Computed values

Sc3Mg3Pd2 (P-62m) was studied in DFT-r2SCAN, where its permittivity at 633 nm (ε1) equals -10 and its permittivity at 633 nm (ε2) equals 14.
monoclinic F2 Fe1 O2 Sb1 (C2/c) was studied in DFT-HSE06, where its sizes of the largest moments within atomic spheres (Fe) equals 4.08 μB and its sizes of the largest moments within atomic spheres (O) equals 0.10 μB.
orthorhombic Cu6 Ga5 Sr3 (Immm) was studied in DFT-r2SCAN, where its mean Bader basin volume (Sr) equals 19.2 Å³, its mean Bader basin volume (Cu) equals 16.3 Å³ and its mean Bader basin volume (Ga) equals 22.2 Å³.
tetragonal Nb6 Rh1 V1 (I4/mmm) was studied in DFT-r2SCAN, where its states at the Fermi level equals 0.73 per eV per atom.
Within DFT-r2SCAN, Ba3Zn2In3 (Cmcm) is found to have a mean Bader charge (Ba) of 1.15 e, a mean Bader charge (Zn) of -0.55 e and a mean Bader charge (In) of -0.79 e.
Within r2SCAN+rVV10, cubic Ag1 Cl6 Gd1 Rb2 (Fm-3m) is found to have an effective density of valence states at 300 K of 3.5e+20 per cm³, a distance to the next valence band of its spin of 0.00 eV and a distance to the valence top of the other spin of 0.05 eV.
Within r2SCAN+rVV10, triclinic Au1 In1 Te2 (P-1) is found to have a hole mass (at 22° from [111]) of 0.30 m_e, a hole mass (at 24° from [10−1]) of 1.3 m_e and a hole mass (at 10° from [1−11]) of 2.4 m_e.
Within DFT-r2SCAN, hexagonal Ge2 Ni6 Sb1 (P-62m) is found to have a shear modulus of 56.1 GPa, a Young's modulus of 151 GPa, a Poisson ratio of 0.35, a density of 9.08 g/cm³, a hydrostatic bulk modulus of 160 GPa and a universal anisotropy index of 0.53.